Simulation summary

When Ge3P2As (C2/m) is calculated with PET-OMAD-S (machine-learned potential), the isotropic shear modulus μ (Hill approximation) is 31.37 GPa, the polycrystalline Young's modulus (Hill) is 75.74 GPa, the isotropic Poisson ratio (VRH) is 0.207, the longitudinal wave velocity of the polycrystalline aggregate is 4.239 km/s, the polycrystalline shear wave velocity is 2.576 km/s and the ΘD (elastic) is 308.3 K. We ran PET-OMat-S (machine-learned potential) on TiAg2 (P4/nmm) and found that its isotropic shear modulus μ (Hill approximation) is 29.98 GPa, its polycrystalline Young's modulus (Hill) is 81.19 GPa, its elastic modulus C11 is 152.4 GPa, its elastic modulus C12 is 40.12 GPa, its elastic modulus C13 is 86.48 GPa and its elastic modulus C33 is 104.4 GPa. We ran PET-OMAD-S (machine-learned potential) on ordered Zr3ZnAl0.5In1.5 (I4mm) and found that its isotropic shear modulus μ (Hill approximation) is 46.23 GPa, its polycrystalline Young's modulus (Hill) is 120.3 GPa, its elastic modulus C11 is 145.0 GPa, its elastic modulus C12 is 65.94 GPa, its elastic modulus C13 is 87.20 GPa and its elastic modulus C33 is 141.1 GPa. When RbAcSeTe (R3m) is calculated with DFT (PBEsol), the isotropic shear modulus μ (Hill approximation) is 15.86 GPa, the polycrystalline Young's modulus (Hill) is 40.03 GPa, the elastic modulus C11 is 54.57 GPa, the elastic modulus C12 is 17.23 GPa and the elastic modulus C13 is 17.86 GPa. When YTlGeI6 (P312) is calculated with DFT-LDA, the isotropic shear modulus μ (Hill approximation) is 6.45 GPa, the polycrystalline Young's modulus (Hill) is 17.55 GPa, the elastic modulus C11 is 34.97 GPa, the elastic modulus C12 is 20.49 GPa and the elastic modulus C13 is 15.01 GPa. When ZnIn2SnN4 (I-4) is calculated with DFT (PBEsol), the isotropic shear modulus μ (Hill approximation) is 58.59 GPa, the polycrystalline Young's modulus (Hill) is 154.4 GPa, the elastic modulus C11 is 185.1 GPa, the elastic modulus C12 is 122.1 GPa, the elastic modulus C13 is 119.5 GPa and the elastic modulus C33 is 181.0 GPa. We ran MACE-MPA-0 (machine-learned potential) on Sr6InGa2Si3 (C2) and found that its isotropic shear modulus μ (Hill approximation) is 22.62 GPa, its polycrystalline Young's modulus (Hill) is 55.85 GPa, its maximum phonon frequency at Γ (simulation cell) is 216.3 cm-1, its enthalpy of mixing ΔH_mix from the Amm2 end members Sr2InSi and Sr2GaSi is 3.009 meV per atom, its isotropic Poisson ratio (VRH) is 0.235 and its longitudinal wave velocity of the polycrystalline aggregate is 4.068 km/s. When In3Ga3SbAs5 (Pmm2) is calculated with PET-OMAD-S (machine-learned potential), the isotropic shear modulus μ (Hill approximation) is 27.54 GPa, the polycrystalline Young's modulus (Hill) is 70.73 GPa, the isotropic Poisson ratio (VRH) is 0.284, the Vickers hardness predicted by an empirical model is 4.158 GPa, the longitudinal wave velocity of the polycrystalline aggregate is 4.072 km/s and the polycrystalline shear wave velocity is 2.236 km/s. We ran WC on Hg4SeTe3 (P3m1) and found that its isotropic shear modulus μ (Hill approximation) is 12.99 GPa, its polycrystalline Young's modulus (Hill) is 35.79 GPa, its elastic modulus C33 is 73.99 GPa, its elastic modulus C44 is 10.27 GPa, its polycrystalline shear wave velocity is 1.288 km/s and its ΘD (elastic) is 134.2 K. We ran PET-OMat-S (machine-learned potential) on Lu2CoNi3 (R-3m) and found that its isotropic shear modulus μ (Hill approximation) is 53.23 GPa, its polycrystalline Young's modulus (Hill) is 140.3 GPa, its elastic modulus C11 is 204.5 GPa, its elastic modulus C12 is 95.69 GPa, its elastic modulus C13 is 85.08 GPa and its elastic modulus C33 is 216.6 GPa. When ordered Cs0.5Rb0.5Cd0.5Zn0.5F3 (F-43m) is calculated with DFT (PBEsol), the isotropic shear modulus μ (Hill approximation) is 30.37 GPa, the polycrystalline Young's modulus (Hill) is 79.58 GPa, the maximum phonon frequency at Γ (simulation cell) is 468.3 cm-1, the enthalpy of mixing ΔH_mix from the Fm-3m end members Rb2CdZnF6 and Cs2CdZnF6 is 1.930 meV per atom, the isotropic Poisson ratio (VRH) is 0.310 and the longitudinal wave velocity of the polycrystalline aggregate is 4.532 km/s. We ran PET-OMat-S (machine-learned potential) on ZrCuGa5 (P4/mmm) and found that its isotropic shear modulus μ (Hill approximation) is 31.01 GPa, its polycrystalline Young's modulus (Hill) is 83.06 GPa, its elastic modulus C11 is 124.1 GPa, its elastic modulus C12 is 49.61 GPa, its elastic modulus C13 is 73.48 GPa and its elastic modulus C33 is 145.8 GPa. We ran PET-OMAD-S (machine-learned potential) on ordered Rb0.75K0.25I2 (Cm) and found that its isotropic shear modulus μ (Hill approximation) is 2.41 GPa, its polycrystalline Young's modulus (Hill) is 6.57 GPa, its isotropic Poisson ratio (VRH) is 0.364, its longitudinal wave velocity of the polycrystalline aggregate is 1.731 km/s, its polycrystalline shear wave velocity is 0.800 km/s and its ΘD (elastic) is 73.74 K. We ran PET-OMAD-S (machine-learned potential) on KAu2 (Imma) and found that its isotropic shear modulus μ (Hill approximation) is 14.90 GPa, its polycrystalline Young's modulus (Hill) is 40.78 GPa, its isotropic Poisson ratio (VRH) is 0.368, its longitudinal wave velocity of the polycrystalline aggregate is 2.695 km/s, its polycrystalline shear wave velocity is 1.232 km/s and its ΘD (elastic) is 142.5 K. When RbTe (Pbam) is calculated with PET-OMAD-S (machine-learned potential), the isotropic shear modulus μ (Hill approximation) is 9.46 GPa, the polycrystalline Young's modulus (Hill) is 23.44 GPa, the isotropic Poisson ratio (VRH) is 0.239, the longitudinal wave velocity of the polycrystalline aggregate is 2.425 km/s, the polycrystalline shear wave velocity is 1.420 km/s and the ΘD (elastic) is 139.8 K. When Ta5Au (C2/m) is calculated with PET-OMat-S (machine-learned potential), the isotropic shear modulus μ (Hill approximation) is 64.85 GPa, the polycrystalline Young's modulus (Hill) is 175.1 GPa, the isotropic Poisson ratio (VRH) is 0.350, the longitudinal wave velocity of the polycrystalline aggregate is 4.090 km/s, the polycrystalline shear wave velocity is 1.963 km/s and the ΘD (elastic) is 250.2 K.